Calculated properties

## Se$_{2}$S$_{7}$ (P1, #1)
r²SCAN+rVV10 results
calculated bandgap: 1.63 eV